Computed values

r2SCAN+SOC gives B replacing N (BN) (site 2 of 2) in trigonal tantalum heminitride (P-31m) (1 in 9) a substitutional energy of 1.3 eV.
PBEsol predicts that neutral Pt on the Cu site (PtCu) in tetragonal PtCu2Al (P4/mmm) (32-atom cell) has a D(E) averaged from about 0.4 eV below to about 0.4 eV above EF of 0.344 states/eV per atom.
r2SCAN predicts that triclinic Nb2Mo2O9N (P1) (close pair) has a D(E) averaged from about 0.4 eV below to about 0.4 eV above EF of 0.200 states/eV per atom and a pair interaction energy (negative = attractive) of -0.871 eV.
HSE06+D3 predicts that a sheet of Ag2HfCl6 (P-31m) (1 layer) has an electron affinity of 3.8 eV.
r2SCAN predicts that the (100) surface of TaNb5W2 (I4/mmm) (11.4 Å film) has a WF of 4.6 eV.
r2SCAN+rVV10 gives the (10-10) surface of Mg3IrGa3Ge2 (P-62m) (17.7 Å film) a D(E) averaged from about 0.2 eV below to about 0.2 eV above EF of 0.345 states/eV per atom.
HSE06 gives neutral Te on the Se site (TeSe) in monoclinic Sc6PTe3Se2 (C2/m) (36-atom cell, from the pure elements) (remark: doubtful: it includes the strain energy of another functional's geometry) an energy of formation of 1.1 eV.
r2SCAN+rVV10 predicts that a sheet of Mg2SeI2 has an E_vac − E_VBM of 6.5 eV.
rMS-RPBEl gives monoclinic Sn2TiS4Se2 (C2/m) a calculated band gap of 0.2 eV.
WC predicts that Nb substituting for Cr in CrAuSe4 (P2/m) (1 in 4) (remark: doubtful: the moment doesn't fit the electron count, so bands are partly filled on this k-mesh) has a calculated occupied-unoccupied gap of 0.000 eV.
PBEsol gives a neutral Cu interstitial defect (Cu_i) in vacancy-ordered double perovskite potassium hexachlorotitanate(IV) (Fm-3m) (36-atom cell) a net spin magnetisation per cell of 1 μ_B and a max. atomic spin moment ms of 0.246 μ_B.
PET-OMat-S (machine-learned potential) predicts that hexagonal Ru3Ni3GeSi2 (P-62m) has a mean atomic volume of 12 Å³ per atom.
r2SCAN+SOC predicts that the (0001) surface of rhombohedral Ta2Mo3 (R-3m) (9.3 Å film) has a calculated band gap of 0.0 eV.
LDA gives cubic VIrAl2 (Fm-3m) a D(E) averaged from about 0.4 eV below to about 0.4 eV above EF of 0.655 states/eV per atom, a spin polarization ratio near the Fermi energy of 63.88 % and a max. atomic spin moment ms of 2.047 μ_B.
r2SCAN gives the (11-20) surface of rhombohedral lead hafnium oxide (R-3) (11.3 Å film) an electron affinity of 2.4 eV.
EAM (force field) predicts that monoclinic Co2Ni3PtCu8 (C2) has a mean atomic volume of 11 Å³ per atom.